[PBE] As3 Ga3 In2 P2 [Cm], neutral As_Ga center (next to 2 As and 2 P), supercell size: 30 atoms, reference: pure elements (remark: doubtful: it includes the strain energy of another functional's geometry): E_f = 2.1 eV
[PET-OMAD-S+D3(BJ) (machine-learned potential)] AlGa3Te2SeS [P3m1]: bulk modulus K = 36 GPa
[PW91] C1 Ti1 Zr1(11-20) surface [R3m], thickness t = 4.8 Å: work function φ = 2.6 eV
[r2SCAN+rVV10] Hf2 S3 Se5 Sn2 [Cm], 2D sheet, 1-layer slab: harmonic mean of the directional hole effective masses = 0.341 m_0
[SCAN] Ge3 Si5 [Cmm2], neutral Si_Ge center (next to 1 Ge and 3 Si), Ge-rich environment, 32 atoms per supercell (remark: doubtful: it includes the strain energy of another functional's geometry): E_f = -0.1 eV
[HSE06] Ge4 Pb1 Si3 [P-43m]: computed band gap = 0.4 eV
[PET-OMAD-S (machine-learned potential)] F1 Ni1 V1 [R3m]: shear modulus (VRH average) = 69.53 GPa, Young's modulus (Voigt–Reuss–Hill average) = 184.4 GPa, C11 = 272.5 GPa, C12 = 135.3 GPa, C13 = 125.8 GPa, C33 = 269.7 GPa
[HSEsol] kyanite (Al2SiO5) [P-1], Cd substituting for Al (site 3 of 4), 1 in 8: computed max. energy gap near EF = 5.500 eV, computed energy of the lowest unoccupied state relative to the highest occupied state = 0.631 eV, total spin moment per cell = 1 μB, largest single-site spin moment (m_max) = 0.287 μB [observed: undoped Al2SiO5 (kyanite, P-1): band gap = 9.4 eV (300 K, normal-incidence specular reflectance)]
[PBE] C2 Ge1 Mo1(11-20) surface [P3m1], thickness t = 8.0 Å (remark: doubtful: it includes the strain energy of another functional's geometry): surface formation energy = 1.8 J m⁻²
[HSE06] Ge2 Sn1 Te3(010) surface [Cm], thickness t = 4.3 Å: ionisation energy = 5.0 eV
[PBE] C3 Si3 Sn1 Ta1 [Pmm2]: N(E) within ~0.4 eV of EF = 0.335 states/eV per atom
[PBEsol+D3] Cd4 Te5 Zn1 [Cm], neutral Va_Te center (site 2 of 5), supercell size: 30 atoms, reference: pure elements (remark: doubtful: it includes the strain energy of another functional's geometry): E_f = 2.9 eV
[HSE06@PBE] PbCdBr4 [P2/m]: computed direct band gap = 3.936 eV
[PBEsol] Ag1 P1 S3(010) surface [C2/m], thickness t = 6.7 Å: electron affinity (EA) = 3.9 eV
[PET-OMat-S (machine-learned potential)] Au5Cd8 [I-43m], neutral Cd vacancy (11-fold site), 26-atom cell, Cd-rich: E_f = 0.1 eV
[r2SCAN+rVV10] Mo2 W1(010) surface [Cmmm], thickness t = 6.6 Å: work function φ = 5.0 eV
[PBE] Ge1 Hf2 Si3(100) surface [C2], thickness t = 8.8 Å (remark: doubtful: it includes the strain energy of another functional's geometry): surface formation energy = 1.7 J m⁻²
[LDA] B1 In1 P2(11-20) surface [P3m1], thickness t = 3.6 Å: electron affinity (EA) = 4.6 eV
[PET-OMat-S (machine-learned potential)] MnZnS2 [P3m1], Fe substituting for Mn, 1 in 9 (remark: not the ground state): energy of substitution = 0.9 eV
[PBE] O6 Sn1 Sr2 Ti1(100) surface [I4/m], thickness t = 5.7 Å: surface formation energy = 0.8 J m⁻²
[PBEsol] Hg1 Te1 [F-43m]: unit-cell edge length a = 6.507 Å, ρ = 7.912 g cm⁻³, average nearest-neighbor distance = 2.818 Å, shortest interatomic distance = 2.818 Å [observed: a = 6.444 Å (coloradoite), density = 8.079 g/cm³ (single crystal, 290 K)]
[PET-OMat-S (machine-learned potential)] B1 C1 Zr2 [R-3m]: frequency of the lowest Γ-point optical mode (negative values denote imaginary frequencies) = 178.0 1/cm
[PBE+D3(BJ)] As1 Ge5 P5 Si1 [Cm], 2D sheet, 2 ML: cleavage energy = 0.5 J m⁻²
[PBEsol] Heusler Co2MnGa(110) surface, thickness t = 4.0 Å: surface formation energy = 2.4 J m⁻²
[PBEsol] Pd4 S1(100) surface [P-421c], thickness t = 10.2 Å: average nearest-neighbor distance = 2.293 Å, film thickness (nucleus to nucleus) = 9.050 Å, shortest interatomic distance = 2.240 Å
[PBE0@PBE] Ge4 S3 Se5(100) surface [C2], thickness t = 15.3 Å: computed direct band gap = 2.988 eV
[PBE] Al12 Nb3 Ta1 [Pmmm], Ti_Nb center (site 2 of 2), site fraction 1/6: N(E) within ~0.4 eV of EF = 0.208 states/eV per atom
[PBE+D3(BJ)] Mo1 O8 Te1 Zr1 [P3m1]: maximum phonon frequency at Γ (simulation cell) = 977.5 1/cm
[PET-OMAD-S (machine-learned potential)] Al5 As2 In3 P4 Sb2 [Cm]: mean atomic volume = 25 Å³ per atom
[LDA] hcp Ag(0001) surface, thickness t = 9.5 Å: N(E) within ~0.2 eV of EF = 0.302 states/eV per atom
[PBEsol] rock-salt CdS [Fm-3m], Cu_Cd center, site fraction 1/16: energy of substitution = 1.4 eV
[HSE06] Sc2Ge4TaNbO16 [C2]: computed band gap = 4.5 eV